Computed values

When Ga2Al3N5 (space group R3m) is calculated with DFT-PBEsol, the hole mass (harmonic mean over directions) is 0.560 m_e.

We ran LDA (VWN) on Cd<sub>2</sub>MgWO<sub>6</sub> (space group I4/m, tetragonal) and found that its hole mass (harmonic mean over directions) is 3.360 m_e.

We ran DFT-PBEsol on cadmium gallate (space group R3m, rhombohedral) ([1-100]–[0001] shear strain: +1.5%) (remark: doubtful) and found that its hole mass (harmonic mean over directions) is 2.250 m_e.

We ran r2SCAN+rVV10 on TiSiC2 (space group P3m1) (-0.75% biaxial strain in the (0001) plane) and found that its hole mass (harmonic mean over directions) is 0.405 m_e, its energy relative to the unstrained cell is 1.439 meV/atom and its mean in-plane stress, positive in tension is -2.576 GPa.

When 8H-zinc sulphide is calculated with DFT-PBE, the hole mass (harmonic mean over directions) is 0.396 m_e. Experimentally, ZnS (phase not stated) has a hole mass of 0.57 m_e (average weighted mass).

We ran WC on Y<sub>2</sub>InGaO<sub>6</sub> (space group R3, rhombohedral) (at a pressure of 12 GPa) (remark: doubtful) and found that its hole mass (harmonic mean over directions) is 2.357 m_e.

When 15R-silicon carbide (space group R3m, rhombohedral) ([0001]–[11-20] shear strain: +2.25%) is calculated with DFT-PBEsol, the hole mass (harmonic mean over directions) is 0.645 m_e, the energy relative to the unstrained cell is 2.590 meV/atom and the shear stress is 3.560 GPa. When unstrained SiC (6H, P63mc) is measured, the hole mass is 1 m_e.

When HfSnSe<sub>4</sub> (space group P-3m1, trigonal) (+1.6% (0001) biaxial strain, out-of-plane dimension fixed) is calculated with optB88-vdW, the hole mass (harmonic mean over directions) is 0.474 m_e.